Task: estimate the RPBE//r²SCAN+rVV10 result for the etch step (*Si)(*SiH)2Si• + C2F6(g) → (*Si)(*SiH)2SiF + CF3(CF2)(g) (the dangling bond taking F from C2F6) on Si(110), with one H on each top Si atom (1.25 nm² cell) (remark: not checked against measurements).
Answer: binding energy of the reactant to the surface (negative if bound) 0.05 eV, ΔE_rxn with reactants and products at infinite separation -0.47 eV, energy of reaction from infinitely separated reactants to surface-bound products prior to desorption -0.36 eV and desorption energy of the gas-phase product -0.11 eV

Q: What does RPBE//r²SCAN+rVV10 give for the reaction O-H* + TiBr4 → O-TiBr3* + HBr (first ligand exchange) on hydroxylated α-Al2O3(0001) slab carrying 15.3 bridging OH groups per square nanometre (computational cell spanning 1.37 nm^2) (remark: not checked against measurements)?
A: The initial-state adsorption energy ΔE_ads (negative if energetically favourable) is 0.50 eV, the reaction energy with reactants and products at infinite separation is 0.47 eV, the ΔE from infinitely separated reactants to infinitely separated products for the best of the sites tested is -0.06 eV, the net energy change for adsorption plus surface reaction, starting from separated reactants and excluding product desorption is 0.42 eV and the desorption energy of the gas-phase product is 0.05 eV.

Q: What does ωB97M-V//r²SCAN+rVV10 give for the etch step (*NH)2(*O)SiF + HF(g) → (*NH)(*O)SiF2 + *NH2 (HF breaking the Si-N back bond, with a neighbouring group of the surface as the proton's relay) on amorphous Si2N2O with 1.7 NH2, 3.4 OH and 3.4 NH per nm² (at a site where one Si atom starts bonded to F at 1.59, O at 1.64, N at 1.69, N at 1.71 Å, 1.18 nm² cell) (remark: not checked against measurements; one patch of a glass that a learned potential made; one site of one small amorphous model; the surface is metastable, as it has a lower form)?
A: The initial-state adsorption energy E_ads (negative values indicate binding) is -0.80 eV.

Q: What does r²SCAN+rVV10 give for the reaction O-H* + Zr(NMe2)4 → O-Zr(NMe2)3* + HNMe2 (first ligand exchange) on a-HfO2 surface, OH coverage 6.7 nm⁻² (1.19 nm² simulation cell) (remark: not checked against measurements; one patch of a glass that a learned potential made)?
A: The binding energy before reaction (negative if bound) is -2.20 eV, the energy of the separated products relative to the separated reactants is -1.92 eV, the E_rxn at the most stable site found (separated products vs. separated reactants) is -2.35 eV, the E_rxn with the gaseous product still adsorbed, relative to the separated reactants is -2.74 eV and the desorption energy of the gaseous product is 0.82 eV.

Q: What does r²SCAN+rVV10 give for the etch step (*N)2(*NH)SiF + COF2(g) → (*N)2SiF2 + *NH(COF) (COF2 breaking the Si-N back bond (to *NH)) on β-Si3N4(0001) with a mixed termination of 6.0 NH and 6.0 F per nm² (lateral cell size: 1.50 nm²) (remark: not checked against measurements)?
A: The binding energy of the reactant to the surface (negative if bound) is -0.38 eV, the reaction energy ΔEr (product relative to isolated reactants) is 1.54 eV and the ΔE_rxn (separated reactants → product, best site found) is 0.61 eV.

Q: What does rev-vdW-DF2//r²SCAN+rVV10 give for the reaction SiH3(NiPr2) → SiH3* + NiPr2* (dissociative adsorption) on Mo(110), with half a layer of O in threefold hollows (2×1) (1.12 nm² cell) (remark: not checked against measurements)?
A: The binding energy before reaction (negative if bound) is -0.54 eV, the ΔE_rxn from the separated reactants to the product is -0.08 eV and the reaction energy ΔE, separated reactants → product, at the most favorable site found is -1.16 eV.

Task: estimate the rev-vdW-DF2//r²SCAN+rVV10 result for the ligand transfer F* + GaCl3 → Cl* + GaFCl2, which hands Cl to a top Si atom (originally bonded to 3 O and 1 F) on α-cristobalite SiO2(101) with 4.9 F per nm² (1.63 nm² cell) (remark: not checked against measurements).
Answer: initial-state adsorption energy E_ads (negative values indicate binding) -0.37 eV, ΔE (separated reactants → separated products) 0.82 eV, energy change from the separated reactants to the products as adsorbed, desorption not included 0.37 eV and product desorption energy 0.46 eV

Task: estimate the rev-vdW-DF2//r²SCAN+rVV10 result for the reaction SiH3CH3(g) → SiH3* + CH3* (dissociative adsorption; SiH3 goes to the Ge rest atom and CH3 to the Ge adatom) at an adatom and the nearest rest atom (bare Ge and bare Ge) on clean (111) surface of germanium in its 2×2 adatom reconstruction (1.66 nm² simulation cell) (remark: not checked against measurements).
Answer: binding energy before reaction (negative if bound) -0.31 eV and ΔE_rxn from the separated reactants to the product -0.54 eV

Q: What does RPBE//r²SCAN+rVV10 give for the reaction O-InMe2* + H2O2 → O-InMe(OMe)* + H2O (oxidant's insertion; following O-H* + InMe3 → O-InMe2* + CH4; the grafted In is bonded to one O and one OH of the surface) on hydroxylated bixbyite In2O3(111) with 3.4×10¹⁴ cm⁻² bridging OH groups (1.78 nm² simulation cell) (remark: not checked against measurements)?
A: The binding energy before reaction (negative if bound) is -0.67 eV and the E_rxn at the most stable site found (separated products vs. separated reactants) is -3.03 eV.

Task: estimate the RPBE//r²SCAN+rVV10 result for the reaction O-Ti(OtBu)3* + H2O → O-Ti(OH)(OtBu)2* + tBuOH (co-reactant's ligand exchange; following O-H* + Ti(OtBu)4 → O-Ti(OtBu)3* + tBuOH; the grafted Ti is bonded to one O and one OH of the surface) on hydroxylated (001) surface of anatase TiO2, bearing 4.7 terminal OH groups per square nanometre (1.28 nm² simulation cell) (remark: not checked against measurements).
Answer: binding energy before reaction (negative if bound) -0.45 eV, energy of the separated products relative to the separated reactants -0.34 eV, E_rxn at the most stable site found (separated products vs. separated reactants) -0.05 eV, E_rxn with the gaseous product still adsorbed, relative to the separated reactants 0.33 eV and desorption energy of the gaseous product -0.68 eV

Task: estimate the rev-vdW-DF2//r²SCAN+rVV10 result for the etch step *Ga + *AsH2 + HCl(g) → *Ga-Cl + AsH3(g) (HCl turning AsH2 into AsH3, with its Cl going to Ga; once the site has reacted with 2 HCl) on clean In0.5Ga0.5As(110) surface (lateral cell size: 1.46 nm²) (remark: not checked against measurements; the alloy is an ordered stand-in).
Answer: binding energy of the reactant to the surface (negative if bound) -0.51 eV, ΔE_rxn with reactants and products at infinite separation -0.66 eV and energy of reaction from infinitely separated reactants to surface-bound products prior to desorption -0.21 eV

Task: estimate the r²SCAN+rVV10 result for the reaction O-Ta(NMe2)4* + H2O → O-Ta(NMe2)3(OH)* + HNMe2 (co-reactant's ligand exchange; following O-H* + Ta(NMe2)5 → O-Ta(NMe2)4* + HNMe2; the grafted Ta is bonded to one O and one OH of the surface) on a-Ta2O5 surface, OH coverage 4.7 nm⁻² (1.27 nm² simulation cell) (remark: not checked against measurements; one patch of a glass that a learned potential made).
Answer: binding energy before reaction (negative if bound) -0.20 eV, energy of the separated products relative to the separated reactants 0.05 eV, E_rxn at the most stable site found (separated products vs. separated reactants) -0.81 eV, E_rxn with the gaseous product still adsorbed, relative to the separated reactants -0.90 eV and desorption energy of the gaseous product 0.94 eV

Task: estimate the HSE06-D3(BJ)//r²SCAN+rVV10 result for the etch step (*Ge)SiCl3 + H(g) → *Ge• + SiHCl3(g) (H• breaking the last Si-Ge back bond, from the Si side; once the site has reacted with 2 Cl2) on Si0.5Ge0.5(100)-(2×1), with one Cl on each dimer atom (at a site with one Si that starts bonded to Cl at 2.07, Cl at 2.07, Cl at 2.08, Cl at 2.69 and Ge at 2.55 Å, whose 2.55 Å bond breaks, 1.22 nm² cell) (remark: not checked against measurements; includes the strain of a crowded layer; one random arrangement of the alloy).
Answer: binding energy of the reactant to the surface (negative if bound) -0.03 eV and reaction energy E_rxn (separated reactants to separated products, best of the sites sampled) -3.42 eV

Q: What does rev-vdW-DF2//r²SCAN+rVV10 give for the reaction H(g) + SiH3* → SiH2* + H2(g) (abstraction by a radical) at a surface Si atom on otherwise H-passivated 4H-SiC(0001) (H bonded to a neighbouring Si, A = 0.98 nm² per cell) (remark: not checked against measurements)?
A: The binding energy before reaction (negative if bound) is 0.00 eV, the energy of the separated products relative to the separated reactants is -0.99 eV, the E_rxn with the gaseous product still adsorbed, relative to the separated reactants is -1.04 eV and the desorption energy of the gaseous product is 0.05 eV.

Task: estimate the RPBE//r²SCAN+rVV10 result for the reaction SiHCl3(g) → SiCl3* + H* (dissociative adsorption; SiCl3 goes to the Sn atom and H to the Ge atom) at the two atoms of one dimer (bare Ge and bare Sn) on clean germanium (001) surface with a 2×1 reconstruction (2.56 nm² simulation cell) (remark: not checked against measurements).
Answer: binding energy before reaction (negative if bound) 0.27 eV and ΔE_rxn from the separated reactants to the product -0.42 eV

Task: estimate the ωB97M-V//r²SCAN+rVV10 result for the etch step *ZrF + HF(g) → *ZrF-F + H (on 1 O), where F is shared with Zr (HF splitting its H-F bond; once the site has reacted with 1 HF) on bare (-111) surface of monoclinic ZrO2 (in-plane supercell area: 1.33 nm2) (remark: not checked against measurements).
Answer: initial-state adsorption energy E_ads (negative values indicate binding) -1.18 eV and ΔE from the separated reactants to the product -1.51 eV